Computed values

At the GGA-PBEsol level, tetragonal perovskite potassium niobate (-1% biaxial strain parallel to (110)) (remark: doubtful) shows a hole mass (harmonic mean over directions) of 1.450 m_e. At the HSE level, CdBe4S2Se3 (space group Imm2) (remark: doubtful) shows a hole mass (harmonic mean over directions) of 0.556 m_e. According to r²SCAN, Ca4TiN4 (space group P-1) (-3% uniaxial strain along [001], other dimensions held) has a hole mass (harmonic mean over directions) of 1.484 m_e, an energy relative to the unstrained cell of 6.569 meV/atom and a uniaxial stress, positive in tension of -4.171 GPa. At the r²SCAN level, NaBa4Ta3O12 (space group Im-3m) (remark: doubtful) shows a hole mass (harmonic mean over directions) of 3.417 m_e. At the DFT-LDA level, C8H9NOS (space group P-1) (at a pressure of 4.5 GPa) shows a hole mass (harmonic mean over directions) of 1.983 m_e. According to DFT-LDA, FeNb2S6 (space group Cm) (-0.8% [010] uniaxial strain) (remark: doubtful) has a hole mass (harmonic mean over directions) of 2.395 m_e. According to GGA-PBEsol, CsAlS2 (space group C2/c) (in the unit cell of CsAlSe2) (remark: doubtful) has a hole mass (harmonic mean over directions) of 2.629 m_e. At the DFT-LDA level, C5FeO5 (space group C2/c) (+2% (001) biaxial strain, out-of-plane dimension fixed) (remark: doubtful) shows a hole mass (harmonic mean over directions) of 7.518 m_e. According to rev-vdW-DF2, tin monoxide (space group I4/m) (-1.2% biaxial strain parallel to (100)) has a hole mass (harmonic mean over directions) of 0.944 m_e, an energy relative to the unstrained cell of 1.210 meV/atom and a mean in-plane stress, positive in tension of -0.609 GPa. At the GAM level, InBiNb2O8 (space group I-4) shows a hole mass (harmonic mean over directions) of 2.071 m_e. At the r²SCAN level, Be4Zn2Se5Te (space group P3m1) shows a hole mass (harmonic mean over directions) of 0.383 m_e. At the r2SCAN+D3(BJ) level, Cs6GaBAs4 (space group C2) (remark: doubtful) shows a hole mass (harmonic mean over directions) of 2.071 m_e.